We ran r2SCAN+rVV10 on a parallel bilayer of InSe sliding from AbbA BccB to AbbA CaaC stacking (under a vertical pressure of 0.5 GPa, sites lettered from the bottom, anions in capitals) (remark: this method missed its lab check) and found that its domain wall (DW) width (shear type, Frenkel-Kontorova estimate) is 3.15 nm. When an R-type MoSe₂ homobilayer switching from AbA BcB to AbA CaC stacking by interlayer sliding (compressive normal stress of 1 GPa across the layers, letters run bottom to top, capital letters denote anions) is calculated with LDA (remark: the same calculation in r2SCAN+rVV10 missed its lab check), the domain wall (DW) width (shear type, Frenkel-Kontorova estimate) is 2.94 nm. We ran LDA on an R-type WSe₂ homobilayer switching from AbA BcB to AbA CaC stacking by interlayer sliding (stacking notation starts at the bottom, capitals mark anions) (remark: the same calculation in r2SCAN+rVV10 missed its lab check) and found that its domain wall (DW) width (shear type, Frenkel-Kontorova estimate) is 3.87 nm. We ran r2SCAN+rVV10 on a bilayer of α-In2Se3 (fourfold side down) on α-In2Se3 (fourfold side up) sliding from AcBbA BcCaB to AcBbA CaAbC stacking (at -1% biaxial strain, sites lettered from the bottom, anions in capitals) (remark: this method missed its lab check; a layer's own planes slip at some shifts, so it may keep its form only by symmetry) and found that its domain wall (DW) width (shear type, Frenkel-Kontorova estimate) is 3.78 nm.